First-principles data

formula & symmetry & method & V/N [Å3/atom] \\
\hline
Y$_3$IrCuNiAl$_3$ & No. 174 & r2SCAN meta-GGA & 19.0 \\
Ti9Hg3CN2 & P-3m1 & DFT (PBEsol) & 14.2 \\